DFT results

orthorhombic Ti6TaPd9 in Fmmm was studied in r2SCAN, where its modulus of rigidity equals 42 GPa and its Young's modulus (Y) equals 116 GPa.

Within r2SCAN, cubic Au2HfAl in Fm-3m is found to have a modulus of rigidity of 23 GPa and a Young's modulus (Y) of 66 GPa.

monoclinic Ce2ZrO6 in C2/c was studied in r2SCAN, where its modulus of rigidity equals 43 GPa and its Young's modulus (Y) equals 117 GPa.

Within r2SCAN, ThCr2Si2-type SrCo2Si2 is found to have a modulus of rigidity of 67 GPa and a Young's modulus (Y) of 159 GPa.

Within r2SCAN+rVV10, RbAu(OH)4 in I222 is found to have a modulus of rigidity of 11 GPa and a Young's modulus (Y) of 31 GPa.

Within r2SCAN, Bi12HfO20 in I23 is found to have a modulus of rigidity of 33 GPa and a Young's modulus (Y) of 83 GPa.

Within r2SCAN+rVV10, trigonal BaPbSnTeSe2 in P3m1 is found to have a modulus of rigidity of 24 GPa and a Young's modulus (Y) of 62 GPa.

triclinic Mg2Sc2SbN5 in P-1 was studied in r2SCAN+rVV10, where its modulus of rigidity equals 147 GPa and its Young's modulus (Y) equals 350 GPa.

Within r2SCAN+rVV10, trigonal OsIr2 in P3112 is found to have a modulus of rigidity of 271 GPa and a Young's modulus (Y) of 665 GPa.

Within r2SCAN+rVV10, Pr3Ag3Sb4 in I-43d is found to have a modulus of rigidity of 41 GPa and a Young's modulus (Y) of 103 GPa.

Within r2SCAN, rhombohedral Sr3Sc4O9 in R3 is found to have a modulus of rigidity of 66 GPa and a Young's modulus (Y) of 171 GPa.

AlB2-type VB2 in P6/mmm was studied in r2SCAN, where its modulus of rigidity equals 257 GPa and its Young's modulus (Y) equals 597 GPa. Experiment gives it a Young's modulus of 510 GPa.